First-principles data

Compound, System, Functional, Remark, "Activation energy for defect diffusion (charge +2, 100–400 °C) [eV]", "Base-10 logarithm of the diffusivity prefactor D_0 in cm²/s in the +2 charge state, 100–400 °C"
oxygen vacancy point defect in non-crystalline InGaZnO4, "168-atom cell, configuration 1", r²SCAN + transition-state theory, a learned potential made the glass; not checked against measurements, 1.57, -1.5